chlorine-terminated m-HfO₂(1̄11) with a Cl surface density of 9.2 nm⁻², reaction Hf(NMe2)3* + Cl* → Hf vacancy + HfCl(NMe2)3(g) at a top Hf atom (originally bonded to 4 O and 3 Cl), 1.31 nm² cell | HSE06-D3(BJ)//r2SCAN+rVV10 (remark: not checked against measurements; includes the strain of a crowded layer; may include a rearrangement of the surface) | desorption energy (E_des) of the etch product: 1.61 eV
anation of aqueous [SnCl₄(H₂O)₂] by Cl⁻ to give [SnCl₅(H₂O)]⁻ and H₂O | PBE0-D3(BJ)/SMD//B3LYP-D4 with no outer waters (remark: the same calculation in ωB97M-V/SMD missed its lab check; the method's mean absolute error on like measurements is 8.8 log units) | log stability constant (log₁₀ K) at 25 °C: 11.2
vacant O site near the interface of SiO₂ on Si₃N₄, 1.5 Å into the amorphous SiO2 from interface 1, at a site bonded to 2 Si | HISS (remark: one site in one model; includes a wider rearrangement of the stack; not converged with the cell's size; the same calculation in HSE06 missed its lab check) | (+2/0) charge transition level above the a-Si₃N₄ VBM: 0.48 eV
Y₃ReB₇ in Cmcm, r2SCAN structure, axes a < c < b | LAK | specific Sharvin conductance, (111) plane: 0.247 ×10¹⁵ S/m²
NiI adsorbed on Ni/Si-terminated NiSi(111) | rev-vdW-DF2 | net QTAIM charge on the adsorbate: -0.56 e | work function change upon adsorption at one adsorbate per 1.16 nm²: 0.02 eV | wavenumber of the stiffest harmonic adsorbate mode: 227 cm⁻¹
reaction SiHCH₃* → CH₃* + SiH* on Si-terminated IrSi(011) (axes b < a < c) | harmonic transition-state theory on r2SCAN+rVV10//rev-vdW-DF2 (remark: the same calculation in rev-vdW-DF2 missed its lab check on barriers) | log10(k_f/s⁻¹) at 200 °C: 3.8 | log10(k_f/s⁻¹) at 300 °C: 5.3 | log10(k_f/s⁻¹) at 400 °C: 6.4 | log10 of the backward rate constant in site⁻¹ s⁻¹ at 300 °C and unit coverages: 5.2
Ti(N(CH3)2)2(NH3) adsorbed on N/Ti-terminated TiN(100) | RPBE//rev-vdW-DF2 (remark: the same calculation in rev-vdW-DF2 missed its lab check) | formation energy relative to Ti(s), CH₄(g), NH₃(g) and H₂(g): 3.92 eV
gas-phase reaction HfF → Hf + F | ωB97M(2)//PBE0-D3(BJ) (remark: not checked against measurements; spin-orbit coupling is treated only roughly) | bond dissociation energy at 298 K (as an enthalpy): 650.8 kJ/mol
ZrAl₃ (1 0 1) surface in I4/mmm, outer planes as cut: Al/Al/Al/Zr at depths of 0.0/0.5/1.0/1.5 Å, axes: 4.0 × 4.0 × 17.3 Å | r2SCAN+rVV10//rev-vdW-DF2 (remark: not checked against measurements) | surface energy (at mid-range chemical potentials): 2.11 J m⁻²
interstitial hydrogen in amorphous indium gallium zinc oxide (In:Ga:Zn = 5:1:3), 168-atom sample no. 3, Fermi level at the conduction band minimum, against ½H2 | HSE06 (remark: a learned potential made the glass; not checked against measurements; the trap may ionise in a larger cell; includes a lasting rearrangement of the glass) | ΔE_f of OH adjacent to two trapped electrons at its lowest-energy site (q = -1): 0.73 eV
freestanding MgO thin film with (100) surfaces and 8 cation layers derived from the Fm-3m rocksalt structure, 2×2 cell, with 2 NH3 taken up on each face per 35 Å² cell | r2SCAN on r2SCAN+rVV10 geometries (remark: not checked against measurements) | surface energy (mean of both faces, relative to the crystal and free NH3 at 0 K): 0.66 J m⁻² | energy relative to the bulk rock salt (Fm-3m) phase and free NH3 at 0 K: 90.6 meV per cation | total-energy change on adsorption per NH₃ added to the pristine slab (negative if stabilizing): -0.476 eV
water-induced Si–Si bond scission in the Si(OH)₃-SiH₃ cluster model of silicon in aqueous solution, 2 further explicit waters, in pure water, associative path | LC-ωPBE-D3(BJ)/SMD//B3LYP-D4 (remark: this method missed its lab check; in ωB97M-V/SMD it lies below a neighboring minimum, so is no barrier from that side) | Gibbs free energy of the first transition state (Si-O bond formation and 2 H transfers) relative to the separated reactants at 25 °C: 95.0 kJ/mol | ΔG‡(TS2, H transfer) measured from the separated reactants at 25 °C: 91.6 kJ/mol | free energy of the H-transfer transition state TS4 relative to the isolated reactants at 25 °C: 97.4 kJ/mol
ZrO₂:Sn (Pca2₁, Sn on 18.8% of cation sites), stress-free, one quasi-random Zr26Sn6O64 cell, uniform polarization reversal with the polar and spacer layers swapping roles | PBEsol (remark: the same calculation in r2SCAN+rVV10 missed its lab check; real films switch at far lower fields) | forward intrinsic coercive field (maximum-slope estimate from the switching path): 7.9 MV/cm | intrinsic coercive field from max. dE/dP along the path, backward switching: 8.8 MV/cm
surface Pd vacancy on Pd/Si-terminated Pd₂Si(101̄0) (Fe₂P structure), ideal cut, lowest-energy termination | r2SCAN (remark: not checked against measurements; the vibrations may not be converged with the k-points; the crystal distorts easily, so it may depend on the cell; may be far off, as the crystal is nearly unstable) | Vineyard prefactor for hopping along [001]: 14 THz
the reaction Ni(CH2CHCH2)(Cp)* + H* → Ni(CH2CHCH2)* + CpH* on Ni(111) | rev-vdW-DF2 (remark: this method puts whole depositions too far uphill) | reaction energy with each species adsorbed separately: -0.85 eV
Sr-doped tetragonal (P42/nmc) HfO₂ with Sr on 6.25% of cation sites and compensating vacancies on 3.12% of O sites, clamped to the polar phase's (111) plane at +2% biaxial strain, in its own lowest orientation, one quasi-random Hf30Sr2O62 cell | LDA (remark: not checked against measurements; the tetragonal cell is distorted, and is tetragonal only on average) | shortest cell edge in the pseudocubic setting: 5.066 Å | intermediate pseudo-cubic cell parameter: 5.068 Å | longest pseudocubic lattice constant: 5.159 Å
diamond cubic Si, zinc-fluorine pair (Zn_Si–Fᵢ), charge +1, spin 1, about Cs symmetry, nucleus: Si with 3 Si at 2.32 to 2.34 Å and 1 Zn at 2.42 Å, 4.2 Å from the atom with the most spin, mean of 2 alike | PBEsol on HSE06 geometries (remark: the ground state is unsure; not fully relaxed; sensitive to the k-mesh) | integrated spin magnetization in the atom's Voronoi volume: 0.145 electrons
alpha-Al2O3 in R-3c, vacancy of O next to interstitial H, charge +1, C2 symmetry | r2SCAN (remark: the H fills the vacancy) | average distance between the defect H atom and 2 neighboring Al atoms: 1.907 Å | total spin magnetic moment: 0 μ_B
two-atom system of uncharged Cd and Cs in free space, lowest electronic state found, relative to the separate atoms | scalar-relativistic PBE0 (remark: not checked against measurements) | interatomic potential energy U(r) at r = 3.75 Å: -0.041 eV
two-atom system of uncharged O and Mn in free space, lowest electronic state found, spin-unrestricted | scalar-relativistic r2SCAN | 2M_S at R = 0.9 Å: 1 | 2M_S at R = 1 Å: 1 | 2M_S at R = 1.1 Å: 1 | 2M_S at R = 1.2 Å: 5 | 2M_S at R = 1.3 Å: 5 | 2M_S at R = 1.4 Å: 5
NiAl in Pm3̄m, sulfur trapped by the aluminum vacancy, S next to 8 Ni and 6 Al | PBEsol on rescaled r2SCAN geometries (remark: not checked against measurements; the lone vacancy reconstructs, with one Ni atom moved from its own site to a site of Al) | E_b of interstitial S to the vacancy (no ZPE, E_b > 0 for attraction): 3.75 eV | zero-point-corrected vacancy binding energy E_bind of interstitial S (ZPE from r2SCAN, positive when binding is favorable): 3.81 eV
pristine W(110), reaction MoOF4 → MoF4* + O* at a full inhibitor layer of aniline (bound by aniline → C6H6N* + ½ H2; 2.0 per nm²), 1.48 nm² cell | r2SCAN+rVV10 | net Bader charge of the reacting Mo atom at the TS: 1.74 e | net Bader charge of the reacting O atom at the TS: -1.15 e
AlN(0001), with NH2 on three in four of the top Al atoms and NH3 on the rest, carrying the product of Ru(tmm)(CO)3 → Ru(tmm)(CO)2* + CO, reaction Ru(tmm)(CO)2* + H2 → Ru(tmm)(CO)(H2)* + CO, 1.00 nm² cell, gas at 10 Pa | transition-state theory on rev-vdW-DF2//r2SCAN+rVV10 (remark: not checked against measurements; the adsorbed and transition states count from slightly different forms of the surface; the polar slab has an unscreened field; the precursor's own reaction is doubtful; the reference surface relaxed to a lower form; with estimated vibrations) | log10 of the net rate per site in s⁻¹ at 150 °C, for this reaction in the absence of competing ones: -21.4 | log10 of the net rate per site in s⁻¹ at 250 °C, for this reaction in the absence of competing ones: -16.5 | log10 of the net rate per site in s⁻¹ at 350 °C, for this reaction in the absence of competing ones: -13.2 | log10 of the net rate per site in s⁻¹ at 450 °C, for this reaction in the absence of competing ones: -10.8
a-In–Ga–Zn–O with cation ratio In:Ga:Zn = 1:1:4, O atom (bonded to 1 In and 3 Zn; 3.13 Å from the defect) at an O vacancy holding one H (charge +1; as H on metal; the missing O was bonded to 1 In, 1 Ga and 2 Zn; nearest metals Ga at 1.9 Å, Zn at 2.0 Å, In at 2.5 Å, Zn at 2.6 Å and Zn at 3.3 Å) | HSE06 on r2SCAN geometries (remark: such values missed their lab check; a learned potential made the glass; the sign means little, as η is near 1) | C_Q(¹⁷O): 3.23 MHz
MoOF₄ on the (110) surface of molybdenum precovered with 23.2 boron atoms per nm², 1.12 nm² cell | r2SCAN+rVV10//rev-vdW-DF2 (remark: the same calculation in rev-vdW-DF2 missed its lab check on clean surfaces; it may split as it lands; it binds differently on the clean surface) | ΔE_ads relative to the clean surface (positive = weaker adsorption): 3.66 eV
acid dissociation [WO₂F₂(OH)(H₂O)]⁻ ⇌ [WO₂F₂(OH)₂]²⁻ + H⁺ in aqueous solution | ωB97M-V/SMD//B3LYP-D4 with 12 explicit outer waters plus a DLPNO-CCSD(T) correction found without them (remark: the same calculation in ωB97M-V/SMD missed its lab check; the method's mean absolute error on like measurements is 1.9 log units; a structure keeps a stray imaginary mode) | ionisation constant pKa at 25 °C: 7.7
wurtzite ZnO in P6₃mc, substitutional iron impurity at the zinc site, charge +1, 5 unpaired electrons, no free-carrier scattering, 1e20 defects/cm³, averaged over directions | HSE06 (partly with r2SCAN force constants) + T-matrix and Boltzmann transport (remark: the same calculation in r2SCAN missed its lab check on dopants that give free carriers; the defect's scattering is probably a little low; leaves out scattering by the defect's spin or reorientation) | phonon thermal conductivity at 300 K with defect-induced force-constant changes but no mass difference: 50.7 W/m-K
4H-SiC in P63mc, Ag on C's site, on the 2b site with 4 Si neighbours at a mean 1.88 Å, with the pure elements as reservoirs | HSE06 (remark: not checked against measurements) | defect formation energy E^f for a mid-gap Fermi level: 8.13 eV | defect charge state q (E_F at midgap): 2 e | formation energy in the +3 charge state with the Fermi level at the valence band maximum: 3.90 eV | formation energy in the +2 charge state with the Fermi level at the valence band maximum: 4.99 eV | formation energy in the -1 charge state with the Fermi level at the valence band maximum: 11.66 eV
a-In-Zn-O (cation ratio In:Zn = 2:1), In atom (neighbours O at 2.10, 2.12, 2.12 and 2.18 Å; H at 1.75 Å; nearest metal In at 3.22 Å; 1.75 Å from the defect) at interstitial H (charge -1; as H on metal; nearest metals In at 1.8 Å, In at 1.9 Å, Zn at 2.9 Å, In at 3.0 Å and Zn at 3.4 Å) | LAK ΔSCF on r2SCAN geometries (remark: not checked against measurements; a learned potential made the glass; usually not the lowest form at this charge; without the cell's charged background, about 0.2 eV higher per unit of positive charge) | In 3d core-level shift (CLS) from the mean In binding energy in the pristine film: -0.19 eV
gas-phase dissociative ionization e⁻ + GaMe(O2CH) → GaMe⁺ + O2CH + 2 e⁻ | B2GP-PLYP-D3(BJ)//ωB97X-D3(BJ) (remark: not checked against measurements) | reaction threshold energy from thermochemistry at 0 K: 11.10 eV
transition state of the gas-phase reaction MoO2Br2 + Si(OH)2(OSiH3)2 → MoO2(OSi(OH)(OSiH3)2)Br + HBr, singlet path; second reactant: a molecular model of a geminal silanol; surface modeled: silica | ωB97X-D3(BJ) (remark: another of the model's groups binds in the highest saddle, which may lie too low) | breaking molybdenum–bromine bond distance: 2.88 Å | Mayer bond order (MBO) of the Mo–Br bond being broken: 0.48 | breaking hydrogen–oxygen bond distance: 1.40 Å | Mayer bond order (MBO) of the H–O bond being broken: 0.20 | incipient Mo–O bond distance: 1.98 Å | Mayer bond order of the forming Mo-O bond: 0.62
the reaction H2* → 2 H* on Si-terminated TaSi2(10-12) | r2SCAN+rVV10//rev-vdW-DF2 (remark: not checked against measurements) | reaction energy with each species adsorbed separately: -0.87 eV